{"compound": "Ba₂ThHfO₆", "space_group": "I4/m, No. 87", "method": "HSE06 hybrid DFT", "theoretical minimum vertical gap between the valence and conduction bands [eV]": 5.98, "theoretical band gap with SOC [eV]": 5.41, "theoretical direct band gap with SOC [eV]": 5.72}